First-principles data

Within TASK, GeNa2O4Pb in I222 (on the lattice of PbAg2GeO4) is found to have a calculated smallest direct gap of 4.345 eV.
NiAs-type STi was studied in r2SCAN, where its formation energy equals -1.61 eV per atom. Experiment gives it a formation enthalpy of -282.1 kJ/mol (298.15 K).
Within SCAN0, Ba2OTe in P4/nmm (-1% biaxial strain in the (001) plane) is found to have a calculated band gap of 3.53 eV. As measured, unstrained Ba2OTe (P4/nmm) has an optical gap of 3.0 eV (approximate value).
HfNiRuV in P4mm (on the lattice of HfTiRuNi) was studied in r2SCAN, where its magnetic moment equals 0.50 μB per atom.
Cs4HfO4 in C2/m was studied in N12, where its electron effective mass equals 0.81 electron masses.
Within GW (G0W0@r²SCAN), cation-ordered rock-salt Li3NbO4 is found to have a calculated band gap of 6.29 eV.
O3PbPt in Cmcm was studied in r2SCAN, where its volume equals 13.1 Å³ per atom.
Br4Ge in I-42m (at 1.5 GPa) was studied in RS-DDH, where its calculated smallest direct gap equals 5.322 eV.
Within PBEsol, Al2HfMgO6 in R3 is found to have a calculated band gap of 5.18 eV.
Ag2CuFeO4 in P2/m (+6.75% shear strain between [010] and [001]) was studied in PET-OMat-S (machine-learned potential) (remark: doubtful: it relaxed to a cell whose proportions differ from the given one's by over 8%), where its energy relative to the unstrained cell equals 3.343 meV/atom and its shear stress equals 1.328 GPa.
Within r2SCAN, AlIn3N5Y in Imm2 is found to have a volume of 14.9 Å³ per atom.
Within LDA, CoFeGa in P3m1 (on the lattice of FeCoAl) is found to have a calculated band gap of 0.00 eV.